First-principles data

Compound  Space group  Case  Functional  Remark  Formation energy relative to the unstrained crystal at +2% biaxial strain in the (001) plane, most stable orientation, defect charge -2, Fermi energy at the valence band edge [meV]
diamond cubic Si  Fd-3m, No. 227  Ga–Al complex (Ga_Si–Al_Si), lowest-energy configuration for each charge state  HSE06 hybrid DFT  the pair may not be bound; a charge isn't stable at this strain  -479